DFT results

[GGA-PBE] HfW2VN2 [P4mm, tetragonal], at 6 GPa: density of states within about 0.2 eV of the Fermi level = 0.399 states/eV per atom
[GGA-PBEsol] Pt2GeSi [Pmc21], -1% biaxial strain in the (001) plane (remark: doubtful: the k-mesh, or the interpolation on it, may be too coarse): density of states within about 0.2 eV of the Fermi level = 0.242 states/eV per atom
[WC] GdNiGa2 [Cmmm]: density of states within about 0.2 eV of the Fermi level = 0.594 states/eV per atom, spin polarisation near the Fermi level = -4.62 %, largest spin moment on one atom = 6.959 μB
[LDA] Sn2S2SeTe [P3m1, trigonal], (0001)-plane biaxial strain: +1%: density of states within about 0.2 eV of the Fermi level = 0.249 states/eV per atom, energy relative to the unstrained cell = 1.559 meV/atom, mean in-plane stress, positive in tension = 1.025 GPa
[LDA] ZnPbS2 [P4mm, tetragonal], at 3 GPa (remark: doubtful): density of states within about 0.2 eV of the Fermi level = 0.163 states/eV per atom
[GGA-PBEsol] TlCuMnN2 [P-4m2, tetragonal]: density of states within about 0.2 eV of the Fermi level = 0.513 states/eV per atom, spin polarisation near the Fermi level = 43.44 %, largest spin moment on one atom = 2.527 μB
[RPBE] PtPdNi2Si4 [Pm, monoclinic], ε_[010] = +1.5%, uniaxial: density of states within about 0.2 eV of the Fermi level = 0.281 states/eV per atom
[GGA-PBE] Li2F [P-3m1, trigonal], at the lattice parameters of Ag2F: density of states within about 0.2 eV of the Fermi level = 0.145 states/eV per atom
[PBE+U] Pr3CdC [Pm-3m]: density of states within about 0.2 eV of the Fermi level = 0.962 states/eV per atom, spin polarisation near the Fermi level = -2.63 %, largest spin moment on one atom = 1.995 μB
[TPSS] Ba2BiTaO6 [P4/mmm], at 4 GPa: density of states within about 0.2 eV of the Fermi level = 0.106 states/eV per atom
[SCAN] hcp Ag [P63/mmc]: density of states within about 0.2 eV of the Fermi level = 0.277 states/eV per atom, mean Fermi velocity = 13.62 10⁵ m/s
[GGA-PBE] In2TiMoO6 [P4/mmm, tetragonal] (remark: doubtful): density of states within about 0.2 eV of the Fermi level = 0.469 states/eV per atom
[GGA-PBEsol] SrTi2HfO6 [P4/mmm, tetragonal]: density of states within about 0.2 eV of the Fermi level = 0.450 states/eV per atom, shear modulus (Hill average) = 65.93 GPa, Young's modulus (Hill average) = 177.8 GPa, elastic constant C11 = 346.9 GPa, elastic constant C12 = 115.7 GPa, elastic constant C13 = 113.3 GPa
[AM05] TiVCd [I4mm, tetragonal]: density of states within about 0.2 eV of the Fermi level = 1.029 states/eV per atom, mean Fermi velocity = 2.482 10⁵ m/s
[WC] hexagonal TaSi2: density of states within about 0.2 eV of the Fermi level = 0.354 states/eV per atom
[LDA] Sn2Cd2Se3Te [Pmmm]: density of states within about 0.2 eV of the Fermi level = 0.190 states/eV per atom
[LDA] ZrTiSe2Te2 [P2/m, monoclinic], (001)-plane biaxial strain: -2.4%: density of states within about 0.2 eV of the Fermi level = 0.319 states/eV per atom, energy relative to the unstrained cell = 8.305 meV/atom, mean in-plane stress, positive in tension = -2.320 GPa
[LAK] HfLiTeSe [R3m, rhombohedral], at 8 GPa: density of states within about 0.2 eV of the Fermi level = 0.352 states/eV per atom, mean Fermi velocity = 5.922 10⁵ m/s
[GGA-PBE] ZnB4Sn [Pmmm, orthorhombic]: density of states within about 0.2 eV of the Fermi level = 0.214 states/eV per atom
[WC] HfRuSi [F-43m, cubic], at the lattice parameters of HfCoSi: density of states within about 0.2 eV of the Fermi level = 1.198 states/eV per atom, mean Fermi velocity = 3.219 10⁵ m/s
[GGA-PBE] Nb4SiCN2 [C2/m, monoclinic]: density of states within about 0.2 eV of the Fermi level = 0.382 states/eV per atom
[GGA-PBEsol] CaIn2 [P63/mmc, hexagonal], (10-10)-plane biaxial strain: +1%: density of states within about 0.2 eV of the Fermi level = 0.170 states/eV per atom, energy relative to the unstrained cell = 1.309 meV/atom, mean in-plane stress, positive in tension = 0.817 GPa
[r²SCAN] Li2TaNbS6 [P4/m, tetragonal]: density of states within about 0.2 eV of the Fermi level = 0.154 states/eV per atom
[LDA] PdGeAs [F-43m, cubic], at the lattice parameters of NiGeAs: density of states within about 0.2 eV of the Fermi level = 0.474 states/eV per atom, mean Fermi velocity = 7.358 10⁵ m/s